DFT results

Ba2Au3In in No. 69
functional: r2SCAN meta-GGA
theoretical band gap with spin-orbit coupling: 0.00 eV

CsRbPb2F6 in No. 38
functional: HSE06 hybrid DFT
theoretical least direct gap: 4.81 eV
theoretical band gap with spin-orbit coupling: 4.05 eV
theoretical least direct gap with spin-orbit coupling: 4.07 eV